Simulation summary

[DFT (r2SCAN)] RhSi [P213, no. 198], freestanding [100]-oriented nanowire, 1.15 nm in diameter,, wire stoichiometry Rh19Si19, 38 atoms in the 1D unit cell: average relaxation-induced bond strain with respect to the ideal as-cut geometry = -1.1 %, max. NW cross-sectional width (nucleus to nucleus) = 10.8 angstrom
[RPBE//rev-vdW-DF2] reaction Co(acac)2(g) + 2/3 Si3H8(g) → CoSi2(s) + 2 CH3CCH(g) + 2 HCHO(g) + 2 CO(g) + 11/3 H2(g), acac: acetylacetonate (remark: this method missed its lab check, putting depositions too far uphill): electronic energy change of the reaction, ΔE = 5.67 eV, thermodynamic driving force as ΔG of reaction at 200 °C, each gas at 1 bar = -0.63 eV, thermodynamic driving force as ΔG of reaction at 300 °C, each gas at 1 bar = -1.76 eV, thermodynamic driving force as ΔG of reaction at 400 °C, each gas at 1 bar = -2.90 eV